Within DFT (PBEsol), RuCu₅ [R32] is found to have a C33 of 317.6 GPa, a C44 of 45.00 GPa, an unscreened plasma energy averaged over polarisation directions of 3.011 eV, a Drude ħω_p (ab-plane component) of 3.247 eV, a ħω_p,c of 2.473 eV and a ρ × λ (directional average) of 13.43 10⁻¹⁶ Ω m².